{"compound": "thermal ALD of CuAl2 on Al/Cu-terminated θ-CuAl2(101) from [Cu(Me-amd)]2, then AlH3(N(CH3)3)", "system": "doses: 10 Pa for 2 s then 100 Pa for 10 s, with 5 s purges, Me-amd: N,N'-dimethylacetamidinate", "method": "a mean-field microkinetic model on optB88-vdW//rev-vdW-DF2 (worse than guessing on published processes)", "remark": "this model missed its lab check; growth from the precursor alone may be false; the precursor already loosens a ligand as it lands; the model has no sink for the precursor's carbon, so any that stays limits growth; saturation is unsure, as dense layers rebuild the surface; the cycles deposit an excess of the co-reactant's metal, off the film's composition; the amount may depend on the film's assumed reach; the co-reactant alone keeps depositing its own metal", "net areal density of Al atoms added per cycle at 100 °C [atoms/nm²]": 350, "net areal density of Cu atoms added per cycle at 100 °C [atoms/nm²]": 13, "net areal density of Al atoms added per cycle at 400 °C [atoms/nm²]": 6.1e+06, "net areal density of Cu atoms added per cycle at 400 °C [atoms/nm²]": 16}
{"compound": "thermal ALD of ZrAl3 on Al-terminated D023-ZrAl3(110) from ZrF4, then Al(CH3)2Cl, then H2", "system": "doses: 10 Pa for 2 s then 100 Pa for 10 s then 100 Pa for 10 s, with 5 s purges", "method": "a mean-field microkinetic model on rev-vdW-DF2 (worse than guessing on published processes)", "remark": "this model missed its lab check; whether it grows is reversed if a metal atom can join or leave the film with one halogen; saturation is unsure, as dense layers rebuild the surface; no growth of ZrAl3, with solid ZrC favoured; that may be false, as this functional puts deposition too far uphill; not yet steady; growth may be false, as a reactant would probably just condense", "net areal density of Al atoms added per cycle at 200 °C [atoms/nm²]": -0.0053, "net areal density of Zr atoms added per cycle at 200 °C [atoms/nm²]": 0.00}
{"compound": "Al3Ti deposition on Al-terminated Al3Ti(110) by thermal ALD with alternating exposures to first TiI4 and then AlH3(N(CH3)3)", "system": "doses: 10 Pa for 2 s then 100 Pa for 10 s, with 5 s purges", "method": "a mean-field microkinetic model on r2SCAN+rVV10//rev-vdW-DF2 (worse than guessing on published processes)", "remark": "this model missed its lab check; some by-products' volatility is assumed; saturation is unsure, as dense layers rebuild the surface; the cycles deposit an excess of the co-reactant's metal; the amount may depend on the film's assumed reach; the co-reactant alone keeps depositing its own metal; not yet steady", "net areal density of Al atoms added per cycle at 400 °C [atoms/nm²]": 550}
{"compound": "thermal ALD of Ni2Al3 on Al-terminated Ni2Al3(10-11) from Ni(Me-amd)2, then AlH(CH3)2", "system": "doses: 10 Pa for 2 s then 100 Pa for 10 s, with 5 s purges, Me-amd: N,N'-dimethylacetamidinate", "method": "a mean-field microkinetic model on optB88-vdW//rev-vdW-DF2 (worse than guessing on published processes)", "remark": "this model missed its lab check; growth from the precursor alone may be false; the precursor already loosens a ligand as it lands; the model has no sink for the precursor's carbon, so any that stays limits growth; saturation is unsure, as dense layers rebuild the surface; the cycles deposit an excess of the co-reactant's metal, off the film's composition, with solid C favoured; the co-reactant alone keeps depositing its own metal", "net areal density of Al atoms added per cycle at 300 °C [atoms/nm²]": 910, "net areal density of Ni atoms added per cycle at 300 °C [atoms/nm²]": 3.5}